First-principles data

At the r2SCAN+rVV10 level, the etch step *RuF4 + *F → RuF5(g) (the Ru is an adatom, and takes F from the terrace) on Ru(0001) with a terrace F density of 1.0 per nm² (A = 1.01 nm² per surface cell) (remark: not checked against measurements) shows a reaction energy (to the adsorbed product in its lowest form found) of 0.39 eV.

According to RPBE//r2SCAN+rVV10, the reaction PH2* + H* → PH* + H2(g) (elimination from an adsorbed fragment; the group's H leaves with the other site's H) at two neighbouring rebonded atoms at a step's foot (Si-PH2 and Si-H) on Si(001)-(2×1) with SB steps having rebonded edges and H passivation away from the reaction site (lateral cell area of 4.73 nm²) (remark: not checked against measurements; its electronic state is in doubt; the path's product lies well above the lowest) has a reaction energy (to the separated products) of 2.16 eV, a reaction energy (to the adsorbed products, before desorption) of 2.18 eV and a desorption energy of the gaseous product of -0.01 eV.

At the optB88-vdW//rev-vdW-DF2 level, the SiF3I* → SiF2I* + F* step on the Ni-terminated δ-Ni2Si(100) slab (axes b < a < c) (remark: not checked against measurements; a bond is so stretched that an adsorbate may be little more than its pieces) shows a reaction energy (each species adsorbed separately) of -0.71 eV.

According to rev-vdW-DF2//r2SCAN+rVV10, the reaction O-H* + Ru(EtCp)2 → O-Ru(EtCp)* + EtCpH (Ru(EtCp)2 = bis(ethylcyclopentadienyl)ruthenium) at a full inhibitor layer of acetylacetone (enol) (bound by Hacac + OH* → C5H7O2* + H2O; 3.3 per nm²), less one molecule per cell, on OH-terminated amorphous HfO2 (6.7 OH nm⁻²) (slab cell with a surface area of 1.19 nm²) (remark: not checked against measurements; one patch of a glass that a learned potential made; the separated products may be too high) has a reaction energy (from the separated reactants to the separated products) of 1.29 eV.

According to rev-vdW-DF2, the reaction CH2C(O)CHC(CH2)O* + O* → CH2C(O)CHC(CH)O* + OH* on Mo(321) (remark: not checked against measurements) has a reaction energy (each species adsorbed separately) of 0.05 eV.

According to rev-vdW-DF2, Ti(CH3)(NH)Cl3(a) → Ti(NH)Cl3(a) + CH3(a), TiN(100), N/Ti termination (remark: this method puts whole depositions too far uphill) has a reaction energy (each species adsorbed separately) of -0.51 eV.

At the RPBE//rev-vdW-DF2 level, the reaction CF2C(O)CHC(CF2)O* → CF2C(O)CHC(CF)O* + F* on Cu(111) (remark: not checked against measurements) shows a reaction energy (each species adsorbed separately) of 0.31 eV.

At the r2SCAN+rVV10 level, the reaction Te (adatom) + Si (top layer) → Te (top layer) + Si (adatom) (an adatom's exchange into the top layer) on clean Si(001)-2x1 with its in-plane lattice constant changed by +1.5% (lateral cell area of 2.44 nm²) (remark: not checked against measurements; a bare dimer is flat rather than buckled in some state; on this stretched face a flat dimer may be lower) shows a reaction energy of 0.92 eV and a reaction energy (to the product, at the best site found) of 0.53 eV.

According to rev-vdW-DF2, the dissociation of adsorbed Cp into adsorbed cyclo[CCHCHCHCH] and an adsorbed H atom on the Si-terminated NiSi2(111) surface (remark: not checked against measurements) has a reaction energy (each species adsorbed separately) of 0.08 eV.

According to RPBE//r2SCAN+rVV10, the reaction SnH3* + H* → SnH2* + H2(g) (elimination from an adsorbed fragment; the group's H leaves with the other site's H) at neighbouring atoms of two dimers in one row (Ge-SnH3 and Ge-H) on otherwise H-covered Si(001)-2×1 (2.36 nm² cell) (remark: not checked against measurements; the path's product lies well above the lowest) has a reaction energy (to the separated products) of 1.47 eV.

At the ωB97M-V//r2SCAN+rVV10 level, the reaction O-H* + Zr(NMe2)4 → O-Zr(NMe2)3* + HNMe2 (Zr(NMe2)4 = tetrakis(dimethylamido)zirconium) on methylated a-SiO2 slab modeling SiOCH, bearing 2.8 Si-CH3 groups and 1.4 OH groups per nm² (slab cell with a surface area of 1.45 nm²) (remark: not checked against measurements; one patch of a glass that a learned potential made; the slab may have a lower form) shows a reaction energy (from the separated reactants to the adsorbed products) of -2.51 eV, a reaction energy (from the separated reactants to the separated products) of -1.71 eV and a desorption energy of the gaseous product of 0.80 eV.

At the r2SCAN+rVV10 level, the reaction Hf(NMe2)4 → C8H23HfN4* + H* (by C-H scission; Hf(NMe2)4 = tetrakis(dimethylamido)hafnium) at a full inhibitor layer of butanoic acid (bound by nPrCOOH → C4H7O* + O* + ½ H2; 4.0 per nm²) on bare tungsten(110) (slab cell with a surface area of 1.48 nm²) (remark: not checked against measurements; a product has no bond to the surface, and might desorb) shows a reaction energy (from the separated reactants to the adsorbed products) of -0.27 eV.

According to optB88-vdW//r2SCAN+rVV10, the reaction [C5HF6O2]* + HfCp(NMe2)3 → NMe2* + [C5HF6O2]Hf(C5H5)(NMe2)2 (HfCp(NMe2)3 = (cyclopentadienyl)tris(dimethylamido)hafnium) at a full inhibitor layer of hexafluoroacetylacetone (enol) (bound by Hhfac + NH2* → C5HO2F6* + NH3; 1.7 per nm²), less one molecule per cell, on amorphous Si3N4 surface with 4.3 NH2 nm⁻² and 4.3 NH nm⁻² (slab cell with a surface area of 1.16 nm²) (remark: not checked against measurements; its edge-sharing tetrahedra may be unusually reactive; one patch of a glass that a learned potential made; other bonds change too; the slab has a lower form) has a reaction energy (from the separated reactants to the adsorbed products) of -1.80 eV and a reaction energy (from the separated reactants to the separated products) of -0.59 eV.

At the optB88-vdW//rev-vdW-DF2 level, RhH(PF3)3(ads) → Rh(PF3)3(ads) + H(ads) on the Rh(111) surface (remark: this method puts whole depositions too far uphill; a bond is so stretched that an adsorbate may be little more than its pieces) shows a reaction energy (each species adsorbed separately) of -0.35 eV.

According to rev-vdW-DF2, bond scission in adsorbed SiHF yielding SiF* + H* on the Si/Ti-terminated (131) plane of the C54 polymorph of TiSi2 (Miller indices for a < b < c) (remark: not checked against measurements) has a reaction energy (each species adsorbed separately) of 0.15 eV.

According to optB88-vdW//rev-vdW-DF2, dissociation of adsorbed CH2NH into CHNH* and H* on Si-terminated t-MoSi2(112) (tetragonal) (remark: not checked against measurements) has a reaction energy (each species adsorbed separately) of 0.33 eV.